Within r2SCAN on HSE06 geometries, a vacant silicon site adjacent to an oxygen antisite on the nitrogen site in sinoite (Si$_2$N$_2$O) (charge -2, spin 1/2, about C1 symmetry, nucleus: Si with 1 O at 1.63 Å and 3 N at 1.66 to 1.73 Å, 1.66 Å from the atom with the most spin) (remark: the isotropic part lacks core polarization) is found to have an isotropic ²⁹Si hyperfine coupling a of 26.5 MHz and an axial ²⁹Si hyperfine coupling b (A∥ = a + 2b) of -1.68 MHz.
Within r²SCAN, an In atom (bonded to 6 O; to 5 O without the defect; 3.95 Å from the defect) at an O vacancy holding one H (charge -1; as H on metal; the missing O was bonded to 1 In and 2 Zn; nearest metals Zn at 1.8 Å, In at 2.1 Å, Zn at 2.8 Å, Zn at 2.8 Å and Zn at 3.0 Å) in amorphous In-Ga-Zn-O (In:Ga:Zn = 1:3:6) (remark: such values missed their lab check, which had only other elements; a learned potential made the glass; it may ionize in a larger cell; metals trap two of the electrons, and in HSE06 such forms are almost never as stable as charge +1) is found to have a quadrupole coupling C_Q of ¹¹⁵In of 259 MHz and a field-gradient asymmetry η of 0.40.
NiGa5 (I4/mcm) (r2SCAN structure) was studied in r2SCAN+SOC + Boltzmann transport with a constant relaxation time (remark: the same calculation in r2SCAN missed its lab check on Hall coefficients for a constant mean free path; the mean Hall coefficient's sign depends on the scattering that is assumed; so anisotropic that a polycrystal's value can lie far from the mean), where its ordinary weak-field Hall coefficient at 295 K (negative if electron-like) (field along a) equals 3.82 ×10⁻¹⁰ m³/C, its ordinary weak-field Hall coefficient at 295 K (negative if electron-like) (field along c) equals 3.82 ×10⁻¹⁰ m³/C and its ordinary weak-field Hall coefficient at 295 K (negative if electron-like) (averaged over directions) equals 3.82 ×10⁻¹⁰ m³/C.
gaseous Sb(SiH3)2 (name: bis(silyl)antimony) was studied in CCSD(T)//ωB97X-D3(BJ) (remark: not checked against measurements), where its vertical ionization energy equals 8.20 eV, its adiabatic ionization energy equals 7.96 eV, its vertical electron affinity equals 1.93 eV, its adiabatic electron affinity equals 2.08 eV and its anion vertical detachment energy equals 2.24 eV.
wurtzite Al$_{0.75}$Sc$_{0.25}$N:Hf with 6.25% cation-site substitution and 2.08% of cation sites vacant for charge compensation ((0001) growth plane, +1% biaxial strain, one quasi-random Al$_{32}$Sc$_{12}$Hf$_3$N$_{48}$ simulation cell, free of domain walls) was studied in PBEsol (remark: not checked against measurements), where its piezoelectric constant e33 equals 3.28 C/m², its piezoelectric constant e31 equals -0.71 C/m², its piezoelectric constant e15 equals -0.16 C/m² and its piezoelectric constant e31,f of a clamped film equals -3.16 C/m².
Within PBEsol, Y$_3$AlC (Pm$\bar{3}$m) (structure optimized with r2SCAN) (remark: its Fermi surface is small, so slight doping could change this greatly) is found to have a ballistic conductance per area (across the (001) plane) of 0.0370 ×10¹⁵ S/m², a ballistic conductance per area (across the (110) plane) of 0.0350 ×10¹⁵ S/m² and a ballistic conductance per area (across the (111) plane) of 0.0346 ×10¹⁵ S/m².
a C dangling bond (backed by three Si) with added SH near the interface of SiO2 on the polar faces of 4H-SiC (4H-SiC(000$\bar{1}$) C-face/SiO$_2$, interface no. 2, 0.9 Å on the semiconductor side) was studied in TASK (remark: one site in one model; a lower structure may be missing; the same calculation in HSE06 missed its lab check), where its transition level above valence band of 4H-SiC (+1/0) equals 0.07 eV.
Within r2SCAN on HSE06 geometries, a vacant nitrogen site adjacent to a carbon dopant on a nitrogen site in beta-Si$_3$N$_4$ (q = +1, S = 1/2, 3-fold and 3-fold coordinated N sites with mean Si–N distances of 1.74 and 1.74 Å, approximate C1 symmetry) (remark: this charge is never the stable one) is found to have a net spin on all the C atoms of 0.77 electrons, a net spin on all the N atoms of 0.20 electrons and a net spin on all the Si atoms of 0.03 electrons.
Within B2GP-PLYP-D3(BJ)//ωB97X-D3(BJ), the reaction BHI(g) + e⁻ → BH(g) + I⁻(g) (remark: not checked against measurements) is found to have a thermochemical threshold energy at 0 K of -0.02 eV.
Within HSE06 on r2SCAN geometries, an O atom (bonded to 4 In; 3.77 Å from the defect) at an O vacancy (charge +2; the missing O was bonded to 4 In; nearest metals In at 2.3 Å, In at 2.3 Å, In at 2.5 Å, In at 2.6 Å and Ga at 3.7 Å) in amorphous In-Ga-Zn-O (In:Ga:Zn = 4:1:1) (remark: such values missed their lab check; a learned potential made the glass) is found to have a quadrupole coupling C_Q of ¹⁷O of -1.00 MHz.
Within r2SCAN+rVV10, SrTiO$_3$ perovskite ((110) film at -2% biaxial strain, space group Imm2) (remark: not checked against measurements) is found to have a share of O in the valence band edge of 0.97 and a share of Ti in the conduction band edge of 0.93.
a freestanding Al$_2$O$_3$ thin film with (001) surfaces and 6 cation layers derived from the bulk θ structure (C2/m) (indexed on a 11.8 × 2.9 × 5.6 Å cell, 2×1 cell, with 2 × (O replaced by NH) on each face per 34 Å² cell) was studied in r2SCAN+rVV10 (remark: not checked against measurements; sensitive to the arrangement of H), where its magnitude of the difference between its faces' vacuum levels equals 0.00 eV and its change in ionisation energy from the bare film (from the bulk band edge, mean of both faces) equals -1.27 eV.
Within B3LYP-D4/C-PCM, the second intermediate in the aqueous cleavage of the Ge-H bond of GeH(GeH3)F-H (a cluster model of germanium) by OH⁻ (3 further explicit waters, etchant at 1 mol/L, associative path; at this point: with the bond broken and a new group on the center) is found to have a Ge-H distance (bond to the leaving group) of 3.420 Å, a Ge-O distance (new bond) of 1.784 Å and an angle between the new bond and the bond to the leaving group of 40 degrees.
A copper dopant on a gallium site in wurtzite GaN (net magnetization 3 μB (q = +1), 2 μB (q = 0)) was studied in HSE06, where its transition level above valence band (+1/0) equals 0.30 eV and its transition level below conduction band (+1/0) equals 2.91 eV.
Within transition-state theory on rev-vdW-DF2//r2SCAN+rVV10, MoO2Cl2 adsorbed on a full inhibitor layer of (dimethylamino)trimethylsilane (bound by SiMe3(NMe2) + H* → SiC3H9* + C2H7N; 3.4 per nm²), less one molecule per cell, on amorphous TiO$_2$ surface bearing 4.1 OH groups per nm² (10 Pa gas pressure, 1.46 nm² cell) (remark: not checked against measurements; one patch of a glass that a learned potential made; with estimated vibrations) is found to have a log10 of the equilibrium fractional coverage by the intact molecule, ignoring reactions (400 °C) of -9.7.
Experiment gives AgZn (Pm-3m) a = 3.16 Å (β', cP2). Within PBEsol, β′-AgZn (Pm$\bar{3}$m) is found to have a lattice constant a of 3.117 Å.